| Formula | Space group | Case | Theory | Result |
|---|---|---|---|---|
| Au<sub>2</sub>HgGeSeS<sub>3</sub>(11-2) slab | #8 | - | r2SCAN | surface energy per unit area 0.21 J/m2 |
| TaRuB (tantalum ruthenium boride) | #51 | - | r2SCAN | net spin moment 0.00 μ_B/atom |
| NiCa<sub>16</sub>Si<sub>7</sub>O<sub>32</sub> | #1 | - | r2SCAN | bulk modulus K 107 GPa |
| Mg3CdTe4 | P-4m2 | Ga on Cd's site | the study of a defect in HSE06 (with r2SCAN+rVV10's lattice and size correction) | HSE06 donor ionization energy 0.64 eV; defect acceptor charge transition level (CTL) relative to E<sub>V</sub> from the HSE06 hybrid functional 2.36 eV; HSE06 trap depth of the deepest defect level, relative to the nearest band edge 0.64 eV |
| U2CoAl4Ge2 | I4/mmm | neutral Co vacancy | r2SCAN | change in net magnetic moment per vacancy 0.01 Bohr magnetons |
| CaGa2Sb2O7 | R32 | - | r2SCAN | net spin moment 0.00 μ_B/atom |
| CuInCr<sub>4</sub>S<sub>8</sub> (copper indium chromium sulfide) | #216 | - | r2SCAN | V/N 18.2 Å3/atom |
| Y5CuPb3 | P63/mcm | (0001) surface | r2SCAN+rVV10 | surface energy per unit area 1.19 J/m2 |
| CsSb2S4 | P-1 | (011) surface | r2SCAN+rVV10 | surface energy per unit area 0.23 J/m2 |
| TiSiO3 | C2/m | - | r2SCAN+U+rVV10 | V/N 12.2 Å3/atom |
| Fe-Zn compound FeZn<sub>6</sub> | #12 | - | r2SCAN | density 7.57 g/cm^3; formation energy with respect to competing phases 43 meV per atom; E<sub>coh</sub> 1.90 eV/atom; DOS at E<sub>F</sub> 0.29 per eV per atom |
| zinc-blende CdS | F-43m | neutral S vacancy, S-rich | r2SCAN+rVV10 | formation energy E<sub>f</sub> 2.99 eV |